- CaMg$_{2}$Bi$_{2}$ (space group P-3m1, No. 164): r²SCAN+rVV10 magnetic moment per atom 0.00 μB per atom
- half-Heusler niobium iron antimonide, temperature: 300, bands: hse06, carriers: electrons, doping: 19: strained cells' stresses (r²SCAN) longitudinal (P-wave) modulus fed into AMSET 298 GPa